DFT results

When gallium–scandium co-doped tetragonal ZrO2 (P42/nmc), on 6.25% and 6.25% of cation sites respectively, with 3.12% of O sites vacant as compensation (0 GPa, Zr28Ga2Sc2O62 quasirandom supercell, single configuration) is calculated with r²SCAN+rVV10, the effective coordination number of Ga is 4.0, the mean bond length of gallium atoms is 1.894 Å, the effective coordination number of Zr is 6.8, the mean bond length of zirconium atoms is 2.155 Å, the effective coordination number of Sc is 6.6 and the mean bond length of scandium atoms is 2.164 Å. We ran r²SCAN+rVV10 on Zn-Ta codoped zincblende GaN with 8.33% and 4.17% of the cations replaced, respectively (0 GPa, Ga42Zn4Ta2N48 quasirandom supercell, single configuration) and found that its effective coordination number of Ga is 3.9, its mean bond length of gallium atoms is 1.944 Å, its effective coordination number of Ta is 4.0, its mean bond length of tantalum atoms is 1.944 Å, its effective coordination number of Zn is 3.9 and its mean bond length of zinc atoms is 2.016 Å. When Ca-Zr codoped zincblende GaN with 8.33% and 8.33% of the cations replaced, respectively (0 GPa, Ga40Ca4Zr4N48 quasirandom supercell, single configuration) is calculated with r²SCAN+rVV10, the effective coordination number of Ga is 4.0, the mean bond length of gallium atoms is 1.956 Å, the effective coordination number of Zr is 4.0, the mean bond length of zirconium atoms is 2.059 Å, the effective coordination number of Ca is 4.0 and the mean bond length of calcium atoms is 2.262 Å. When rocksalt-structured GaN with substitutional Si (18.8% of cation sites) and charge-compensating cation vacancies (6.25% of cation sites) (0 GPa, Ga36Si9N48 quasirandom supercell, single configuration) is calculated with r²SCAN+rVV10, the effective coordination number of Ga is 5.5, the mean bond length of gallium atoms is 2.070 Å, the effective coordination number of Si is 5.4, the mean bond length of silicon atoms is 1.906 Å, the effective coordination number of N is 5.0 and the mean bond length of nitrogen atoms is 2.026 Å. We ran r²SCAN+rVV10 on rock salt GaN with In on 33.3% of the cation sites (stress-free, one quasi-random Ga32In16N48 cell) and found that its effective coordination number of Ga is 4.8, its mean bond length of gallium atoms is 2.071 Å, its effective coordination number of In is 5.8, its mean bond length of indium atoms is 2.276 Å, its effective coordination number of N is 4.9 and its mean bond length of nitrogen atoms is 2.126 Å. We ran r²SCAN+rVV10 on Zn-Zr co-doped wurtzite GaN with 16.7% Zn and 16.7% Zr on the cation sites ((0001) epitaxial film, -2% biaxial strain, alloy modeled by one Ga32Zn8Zr8N48 SQS) and found that its effective coordination number of Ga is 4.0, its mean bond length of gallium atoms is 1.937 Å, its effective coordination number of Zn is 3.9, its mean bond length of zinc atoms is 2.015 Å, its effective coordination number of Zr is 3.9 and its mean bond length of zirconium atoms is 2.050 Å. We ran r²SCAN+rVV10 on GaN, layered hexagonal, buckling suppressed by constraint, Y dopant on 16.7% of cation sites (0 GPa, Ga40Y8N48 quasirandom supercell, single configuration) and found that its effective coordination number of Ga is 3.6, its mean bond length of gallium atoms is 1.964 Å, its effective coordination number of Y is 4.7, its mean bond length of yttrium atoms is 2.239 Å, its effective coordination number of N is 3.5 and its mean bond length of nitrogen atoms is 1.988 Å. When Mg-Zr co-doped wurtzite GaN with 16.7% Mg and 16.7% Zr on the cation sites ((0001) epitaxial film, +2% biaxial strain, alloy modeled by one Ga32Mg8Zr8N48 SQS) is calculated with r²SCAN+rVV10, the effective coordination number of Ga is 3.9, the mean bond length of gallium atoms is 1.972 Å, the effective coordination number of Mg is 4.0, the mean bond length of magnesium atoms is 2.087 Å, the effective coordination number of Zr is 4.0 and the mean bond length of zirconium atoms is 2.080 Å. We ran r²SCAN+rVV10 on wurtzite GaN doped with 8.33% Sc on the cation sites ((0001) epitaxial film, -3% biaxial strain, alloy modeled by one Ga44Sc4N48 SQS) and found that its effective coordination number of Ga is 4.0, its mean bond length of gallium atoms is 1.921 Å, its effective coordination number of Sc is 4.0, its mean bond length of scandium atoms is 2.034 Å, its effective coordination number of N is 4.0 and its mean bond length of nitrogen atoms is 1.928 Å. When wurtzite GaN with Mg on 12.5% of the cation sites and Hf on 12.5% of the cation sites (stress-free, one quasi-random Ga36Mg6Hf6N48 cell) is calculated with r²SCAN+rVV10, the effective coordination number of Ga is 3.9, the mean bond length of gallium atoms is 1.952 Å, the effective coordination number of Hf is 4.0, the mean bond length of hafnium atoms is 2.040 Å, the effective coordination number of Mg is 4.0 and the mean bond length of magnesium atoms is 2.058 Å. When wurtzite GaN with Zn on 4.17% of the cation sites and Nb on 2.08% of the cation sites (stress-free, one quasi-random Ga45Zn2NbN48 cell) is calculated with r²SCAN+rVV10, the effective coordination number of Ga is 4.0, the mean bond length of gallium atoms is 1.944 Å, the effective coordination number of Zn is 4.0, the mean bond length of zinc atoms is 2.019 Å, the effective coordination number of Nb is 4.0 and the mean bond length of niobium atoms is 1.949 Å. When Ca-Si co-doped wurtzite GaN with 16.7% Ca and 16.7% Si on the cation sites (0 GPa, Ga32Ca8Si8N48 quasirandom supercell, single configuration) is calculated with r²SCAN+rVV10, the effective coordination number of Ga is 3.8, the mean bond length of gallium atoms is 1.945 Å, the effective coordination number of Ca is 4.0, the mean bond length of calcium atoms is 2.258 Å, the effective coordination number of Si is 3.8 and the mean bond length of silicon atoms is 1.774 Å.